Calculated properties

With PBEsol, we obtain for Si: the Si(001) surface with 2 As and 4 H added, structure a1af98 an E − E_initial of -2.42 eV.
With PBEsol, we obtain for HfO2: the (−111) surface of monoclinic HfO2 with 1 N, 1 O and 2 H added, structure ddb501 an E − E_initial of -0.18 eV.